At the r²SCAN level, Ru4Al3Ge (Im-3m) shows a D(E) averaged from about 0.4 eV below to about 0.4 eV above E_F of 0.608 states/eV per atom, a shear modulus (VRH average) of 120.1 GPa, a Young's modulus (Voigt–Reuss–Hill average) of 307.3 GPa, a largest normal-mode wavenumber at the simulation cell's Brillouin-zone center of 356.5 cm-1, a RuAl–RuGe mixing energy (Pm-3m endmembers as reference) of -47.47 meV atom⁻¹ and a Poisson's ratio (Hill) of 0.279.
At the r²SCAN level, monoclinic Sc6N3S2O (C2/m) shows a D(E) averaged from about 0.4 eV below to about 0.4 eV above E_F of 0.296 states/eV per atom, a largest normal-mode wavenumber at the simulation cell's Brillouin-zone center of 505.1 cm-1 and a Sc2NO–Sc2NS mixing energy (R-3m endmembers as reference) of 74.51 meV atom⁻¹.
According to BEEF-vdW, monoclinic ScInTe2 (C2/m) has a D(E) averaged from about 0.4 eV below to about 0.4 eV above E_F of 0.403 states/eV per atom.
At the r2SCAN+D3(BJ) level, TaNb3Pt (Cmmm) shows a D(E) averaged from about 0.4 eV below to about 0.4 eV above E_F of 0.989 states/eV per atom and a Ta4Pt–Nb4Pt mixing energy (Fmmm endmembers as reference) of 2.002 meV atom⁻¹.
At the r²SCAN level, tetragonal TiRuFeAl (I-4m2) shows a D(E) averaged from about 0.4 eV below to about 0.4 eV above E_F of 0.788 states/eV per atom, a spin polarization near the Fermi level of -73.73 % and a largest local magnetic moment (spin contribution) of 1.498 μ_B.
According to HSEsol, tetragonal HfZr2Ru3 (P4/mmm) has a D(E) averaged from about 0.4 eV below to about 0.4 eV above E_F of 0.188 states/eV per atom.
According to HISS, FeGa2 (Pmmm) has a D(E) averaged from about 0.4 eV below to about 0.4 eV above E_F of 0.240 states/eV per atom, a largest normal-mode wavenumber at the simulation cell's Brillouin-zone center of 296.9 cm-1 and a largest local magnetic moment (spin contribution) of 2.844 μ_B.
According to HSE, tetragonal MgSc2ZrO (P4/mmm) has a D(E) averaged from about 0.4 eV below to about 0.4 eV above E_F of 0.503 states/eV per atom.
At the r²SCAN level, trigonal MoSi5C6 (P3m1) shows a D(E) averaged from about 0.4 eV below to about 0.4 eV above E_F of 0.169 states/eV per atom.
According to r²SCAN, Ca2PtBi3 (R32) (remark: doubtful: this method may have relaxed the cell to another structure than the given one) has a D(E) averaged from about 0.4 eV below to about 0.4 eV above E_F of 0.553 states/eV per atom, a shear modulus (VRH average) of 6.77 GPa, a Young's modulus (Voigt–Reuss–Hill average) of 18.74 GPa and a largest normal-mode wavenumber at the simulation cell's Brillouin-zone center of 201.1 cm-1.
At the GGA-PBEsol level, cubic PdInSn (F-43m) shows a D(E) averaged from about 0.4 eV below to about 0.4 eV above E_F of 0.362 states/eV per atom.
According to r²SCAN, orthorhombic MgScCo2Ni2 (Imm2) has a D(E) averaged from about 0.4 eV below to about 0.4 eV above E_F of 0.703 states/eV per atom, a spin polarization near the Fermi level of -41.65 %, a largest normal-mode wavenumber at the simulation cell's Brillouin-zone center of 334.6 cm-1, a largest local magnetic moment (spin contribution) of 1.668 μ_B and a MgScNi4–MgScCo4 mixing energy (F-43m endmembers as reference) of 23.00 meV atom⁻¹.